r²SCAN gives BaPCl (Cc) (-3% biaxial strain in the (001) plane) a volume of 30.1 Å³ per atom.